According to r2SCAN meta-GGA, Sr2InSi2 (Cmmm) has a reflectance dip wavelength of 550 nm and a dip reflectance of 36 %.
According to r2SCAN meta-GGA, Hf2Ti4Al3C3 (C2/c) has a bulk modulus B of 141 GPa.
According to r2SCAN+U+rVV10, Na4FeCl6F (F-43m) has a chlorine electric field gradient (Vzz) of 11.8 ×10²¹ V/m², a chlorine electric field gradient (EFG) asymmetry parameter of 0.36, a Cl quadrupolar coupling magnitude of 23.4 MHz, a position of the highest-frequency peak in the chlorine NQR spectrum of 11.9 MHz and a fluorine electric field gradient (Vzz) of 0.00 ×10²¹ V/m².
At the r2SCAN+U level, CuZnP2O7 (P-1) shows an antiferromagnetic ordering temperature of 8.0 K, a mean-field transition temperature TMF of 14 K, a Curie–Weiss temperature of -13 K, a total magnon bandwidth W_mag of 7.6 meV, a maximum magnon velocity v_max of 5.5 km s⁻¹ and a lowest magnon propagation speed of 0.76 km s⁻¹.
According to r2SCAN meta-GGA, SmPtGe2 (Immm) has an interband imaginary permittivity ε″ at 3 eV of 16 and an interband imaginary permittivity ε″ at 5 eV of 9.8.
At the r2SCAN+rVV10 level, RbAuSe (Pmma) shows an enthalpy of formation of -0.81 eV atom⁻¹.
At the HSE06 hybrid DFT level, Sr2NiTiO6 (Fm-3m) shows a calculated energy band gap of 1.62 eV.
According to r2SCAN meta-GGA, MgAg4Zn4 (I4/mmm) has a volume of 15.9 Å3/atom.